HSE06 run on NaUICl4 (C2/m) finished: theoretical least direct gap = 3.00 eV
HSE06 run on orthorhombic Fe3Ta2Se8 (#55) finished: theoretical least direct gap = 0.80 eV
HSE06 run on tetragonal europium hydride bromide (EuHBr) (#129) finished: theoretical least direct gap = 2.55 eV
HSE06 run on Ca4Cu5O10 (Cmme) finished: theoretical least direct gap = 1.88 eV